Q: What does r²SCAN give for BLaMn₂Si₂(101) surface (space group P4/mmm, tetragonal) (outermost layer half a plane of MnB, subsurface Si)?
A: The specific surface energy is 1.57 J m⁻².

Task: estimate the r²SCAN result for Cr₂O₁₂RuSr₆(001) surface (space group C2/m, monoclinic) (outermost layer 3 O, subsurface 3 Sr).
Answer: specific surface energy 0.74 J m⁻²

Task: estimate the r²SCAN result for the (101) surface of YZn3 (space group Pnma) (ending in Zn over Y).
Answer: specific surface energy 1.34 J m⁻²

Q: What does r²SCAN give for the (100) surface of orthorhombic LaYO3 (space group Pnma) (ending in 2 O over LaO)?
A: The specific surface energy is 1.11 J m⁻².

Q: What does r²SCAN give for cubic SiSr₂(110) surface (outermost layer half a plane of SiSr2, subsurface SiSr2)?
A: The specific surface energy is 0.59 J m⁻².

Q: What does r²SCAN give for In₂O₆Sr₃(001) surface (space group I4/mmm, tetragonal) (outermost layer O, subsurface Sr)?
A: The specific surface energy is 0.91 J m⁻².

Q: What does r²SCAN give for the (103) surface of YIrSi2 (space group Immm) (ending in YSi2 over 2 Si)?
A: The specific surface energy is 1.43 J m⁻².

Q: What does r²SCAN give for C₅Hf₄Ti(001) surface (space group I4/m, tetragonal) (outermost layer C5Hf4Ti, subsurface C5Hf4Ti)?
A: The specific surface energy is 1.82 J m⁻².

Q: What does r2SCAN+rVV10 give for La₆S₃Se₂Si(112̄) surface (space group C2/m, monoclinic) (outermost layer La6S3Se2Si, subsurface La6S3Se2Si)?
A: The specific surface energy is 0.79 J m⁻².

Task: estimate the r²SCAN result for the (0001) surface of AlB2-type CrB2 (space group P6/mmm) (ending in half a plane of Cr over 2 B).
Answer: specific surface energy 2.76 J m⁻²

Task: estimate the r2SCAN+U result for clinopyroxene Ge₂MnNaO₆(110) surface (outermost layer O, subsurface MnO).
Answer: specific surface energy 0.73 J m⁻²

Task: estimate the r²SCAN result for LaSi₂SrZn₂(101̄1) surface (space group P3̄m1, trigonal) (outermost layer half a plane of La, subsurface Zn).
Answer: specific surface energy 1.14 J m⁻²

Q: What does r2SCAN+rVV10 give for the (011) surface of Rb2S5 (space group P212121) (ending in half a plane of S over Rb2S2)?
A: The specific surface energy is 0.26 J m⁻².

Q: What does r²SCAN give for CuO₁₄S₂Te₂Y₂(011) surface (space group P1̄, triclinic) (outermost layer half a plane of O, subsurface half a plane of S₂O₂, O, half a plane of O and Y)?
A: The specific surface energy is 0.48 J m⁻².

Task: estimate the r2SCAN+rVV10 result for S₃Ti(101̄) surface (space group P2₁/m, monoclinic) (outermost layer S, subsurface 2 S).
Answer: specific surface energy 0.32 J m⁻²

Q: What does r²SCAN give for N₂Ti₃Zn(101̄0) surface (space group P6₃/mmc, hexagonal) (outermost layer 0.5 Zn (out of ZnTi), subsurface Ti (out of TiN), N (out of TiN), Zn₀.₅Ti (out of ZnTi) and TiN)?
A: The specific surface energy is 1.71 J m⁻².

Task: estimate the r²SCAN result for AsCu₂(100) surface (space group P4/nmm, tetragonal) (outermost layer half a plane of AsCu2, subsurface AsCu2).
Answer: specific surface energy 0.79 J m⁻²

Q: What does r2SCAN+rVV10 give for AsO₄P(001) surface (space group Pnma, orthorhombic) (outermost layer 2 O (out of PO₂), subsurface As, P (out of PO₂) and O)?
A: The specific surface energy is 0.73 J m⁻².

Task: estimate the r²SCAN result for hexagonal Laves phase Al₂Zr(101̄1) surface (outermost layer half a plane of Al, subsurface 2 Al).
Answer: specific surface energy 1.89 J m⁻²

Q: What does r²SCAN give for IrO₆PtSr₂(110) surface (space group C2/m, monoclinic) (outermost layer half a plane of Pt, subsurface O)?
A: The specific surface energy is 1.32 J m⁻².

Q: What does r²SCAN give for Li₅NbO₅(001) surface (space group C2/m, monoclinic) (outermost layer half a plane of Li, subsurface Li and O)?
A: The specific surface energy is 0.77 J m⁻².

Q: What does r²SCAN give for BNi₆Si₂(101̄0) surface (space group P6̄2m, hexagonal) (outermost layer Ni, subsurface Si)?
A: The specific surface energy is 2.34 J m⁻².

Task: estimate the r²SCAN result for CaPd₅Sc₄(101) surface (space group P4/mmm, tetragonal) (outermost layer half a plane of CaPd, subsurface ScPd).
Answer: specific surface energy 1.53 J m⁻²

Task: estimate the r²SCAN result for AlSiY(130) surface (space group Cmcm, orthorhombic) (outermost layer Si, subsurface Y).
Answer: specific surface energy 1.10 J m⁻²